Computed values

With isotropic Eliashberg theory in PBEsol, we obtain for CuS in Cm a superconducting critical temperature Tc from the isotropic Eliashberg equations of 0.0 K. When CuS (CuS type (hexagonal), P63/mmc) is measured, the superconducting temperature is 1.62 K.
Calculations on Th2Tl in I4/mcm, tetragonal with isotropic Eliashberg theory in PBEsol yield a superconducting critical temperature Tc from the isotropic Eliashberg equations of 0.5 K.
With isotropic Eliashberg theory in PBEsol, we obtain for FeB-type YNi a superconducting critical temperature Tc from the isotropic Eliashberg equations of 0.4 K.
Calculations on D022-TiGa3 with isotropic Eliashberg theory in r2SCAN yield a superconducting critical temperature Tc from the isotropic Eliashberg equations of 0.0 K.
Calculations on Ta2Te in P4/nmm, tetragonal with isotropic Eliashberg theory in PBEsol yield a superconducting critical temperature Tc from the isotropic Eliashberg equations of 7.9 K.
With isotropic Eliashberg theory in r2SCAN, we obtain for SrSn3As4 in R-3m a superconducting critical temperature Tc from the isotropic Eliashberg equations of 0.0 K.
With isotropic Eliashberg theory in PBEsol, we obtain for PtPo2 in P-3m1, trigonal a superconducting critical temperature Tc from the isotropic Eliashberg equations of 0.1 K.
With isotropic Eliashberg theory in PBEsol, we obtain for SrPdH2 in P4/mmm, tetragonal a superconducting critical temperature Tc from the isotropic Eliashberg equations of 0.1 K.